{"compound": "bixbyite In2O3", "space_group": "Ia-3", "system": "C on O's site next to Ga on In's site, charge +2, C1 symmetry, local vibrational mode: the 3rd highest of 3 found about its light atoms, mainly a stretch of Ga-C", "method": "RPBE at r²SCAN's lattice", "remark": "its lab check passed, but had no case like this", "harmonic frequency [cm⁻¹]": 782}
{"compound": "4H-SiC", "space_group": "P63mc", "system": "Mg on Si's site next to a vacancy of C, 4H polytype, charge -1, Cs symmetry", "method": "DFT-r2SCAN", "mean separation of the defect's magnesium atom from 3 neighbouring carbon atoms [Å]": 2.103, "total spin magnetic moment [μB]": 1}
{"compound": "a single Ni adatom on bare RuO2(110)", "method": "rev-vdW-DF2", "d_min(adatom–O) at the saddle point of the lowest-energy hopping path [Å]": 1.91, "perpendicular height at the transition state for the most favourable hop, referenced to the clean surface's highest atom [Å]": 0.90, "Bader partial charge at the lowest-barrier hop's transition state [e]": 0.77, "adatom spin moment magnitude (Hirshfeld) at the lowest-barrier hopping saddle point [μB]": 1.01}
{"compound": "SiClI* → SiCl* + I* on the Ni/Si-terminated NiSi(010) surface (lattice parameters b < a < c)", "method": "rev-vdW-DF2", "remark": "not checked against measurements", "energy change of the surface reaction, each species adsorbed on its own [eV]": -0.35}
{"compound": "the transition state of the gas-phase reaction CoCp(CO)2 + SiF(OSiH3)3 → CoF(CO)2 + Si(OSiH3)3(cyclo[CHCHCHCHCH])", "system": "singlet path, step 2 of 2; second reactant: a molecular model of a fluoride; surface modeled: silica", "method": "ωB97X-D3(BJ)", "remark": "another of the model's groups binds in the highest saddle, which may lie too low", "unsigned imaginary frequency νi [cm⁻¹]": 48, "net Hirshfeld charge on the first reactant moiety [e]": 0.42}
{"compound": "isolated Mn adatom at the B-type step (triangular microfacet) on Pd(111)", "method": "r²SCAN+rVV10", "remark": "this method missed its lab check on barriers; the slab's magnetism may be an artefact", "terrace hopping barrier, upper terrace [eV]": 0.123, "activation energy for adatom hopping along the foot of the step [eV]": 0.301, "downhill hopping barrier across the step, from the upper edge [eV]": 0.644, "Schwoebel barrier for hopping over the step edge (descent saddle less terrace saddle) [eV]": 0.612, "downhill exchange barrier at the step, from the upper edge [eV]": 0.231, "ΔEES for the exchange mechanism, ETS(descent) − ETS(terrace) [eV]": 0.198}
{"compound": "As-substituted ZnTe (F-43m, 3.12% As occupancy on the Te site, 5.6×10²⁰ cm⁻³)", "system": "periodic impurity array (q = 0), undoped r2SCAN+rVV10 latt. params., w/o SOC", "method": "TASK on r²SCAN geometries", "remark": "not checked against measurements", "number of free holes per dopant atom": 1}
{"compound": "defective SrZrO₃ in the perovskite structure with 1 O vacancy and 2 Zr-site In per 8 f.u.", "system": "most stable configuration found, stress-free, Pm symmetry", "method": "DD-PBE0 on r²SCAN+rVV10 geometries", "remark": "not checked against measurements", "calculated band gap Eg [eV]": 4.27}
{"compound": "α-cristobalite SiO2(101) with 4.9 single silanols per nm²", "system": "band of the bend of OH bonded to Si (mixed with the Si-O stretch of OH bonded to Si; motion of the slab's own bonds; 2 modes per cell) at the reacting site before the step O-H* + SiMe3(OMe) → O-SiMe2(OMe)* + CH4, 1.6 nm² cell", "method": "DFT-PBEsol", "remark": "such values missed their lab check in r2SCAN+rVV10", "ω_harm (intensity-weighted mean) [cm⁻¹]": 991}
{"compound": "wurtzite GaN", "space_group": "P63mc", "system": "Ge on Ga's site next to a vacancy of N, charge +1, spin 1/2, about C3v symmetry, nucleus: Ga with 3 N at 1.94 Å, 3.19 Å from the atom with the most spin, mean of 3 alike", "method": "r²SCAN on HSE06 geometries", "⁶⁹Ga quadrupole coupling constant [MHz]": 43.4, "Voronoi atomic spin population ρ [electrons]": 0.086}
{"compound": "the reaction Co(CO)3(NO)* → Co(CO)2(NO)* + CO* on Al/Co-terminated CoAl(110) precovered with 3.3 C2H5 per nm²", "system": "0.91 nm² cell", "method": "optB88-vdW//rev-vdW-DF2", "remark": "the same calculation in rev-vdW-DF2 missed its lab check on clean surfaces' barriers; the saddle has no imaginary mode on a rigid slab; further bonds break past the saddle", "forward barrier Ea,fwd, referenced to the adsorbed reactant [eV]": 0.14, "TS energy vs. gas-phase reactant [eV]": -3.14}
{"compound": "0.25 ML O(hcp)/Ru(0001)-(2×2)", "system": "C atom (bonded to 2 F, and to 2 Ru of the surface) of intact adsorbed CF2, θ = 0.99 nm⁻²", "method": "r²SCAN+rVV10", "remark": "at best metastable, as a reacted form is lower", "C-F bond length (min) [Å]": 1.33, "max. C-F bond distance [Å]": 1.42, "length of the C-Ru bond to the substrate [Å]": 2.04, "vertical distance above the highest heavy atom of the adsorbate-free surface [Å]": 0.5}
{"compound": "amorphous In-Zn oxide (In:Zn = 1:5)", "system": "Zn atom (bonded to 3 O; to 4 O without the defect; 1.75 Å from the defect) at an O vacancy (charge 0; the missing O was bonded to 1 In and 3 Zn; nearest metals Zn at 1.7 Å, In at 1.8 Å, Zn at 2.1 Å, Zn at 2.2 Å and Zn at 3.2 Å)", "method": "LAK on r²SCAN geometries", "remark": "such values missed their lab check; a learned potential made the glass; includes a lasting rearrangement of the glass", "⁶⁷Zn NQCC (C_Q) [MHz]": -15.4}
{"compound": "zinc-blende SiGe", "space_group": "No. 216", "system": "C_Si–V_Si center, ordered alloy, charge state +1, Cs symmetry", "method": "DFT-r2SCAN", "remark": "the cell may be too small; may depend on the cell's size and k-points", "mean separation of the defect's carbon atom from 4 neighbouring germanium atoms [Å]": 2.099, "total spin magnetic moment [μB]": 1}
{"compound": "gaseous ZnMe(NHtBu)", "system": "name: (tert-butylamido)(methyl)zinc", "method": "G0W0@ωB97X-D3(BJ)//ωB97X-D3(BJ)", "remark": "not checked against measurements", "binding energy of occupied level 20, counted from the highest, with levels of like energy grouped [eV]": 26.8}
{"compound": "cubic BN", "space_group": "No. 216", "system": "Be_B–Hᵢ center, defect charge 0, Cs point symmetry", "method": "RPBE at r²SCAN's lattice", "hydrogen–nitrogen bond distance in the defect center [Å]": 1.034, "H···N distance from the defect H atom to the nearest acceptor it points toward [Å]": 1.677, "beryllium–hydrogen bond distance in the defect center [Å]": 1.391}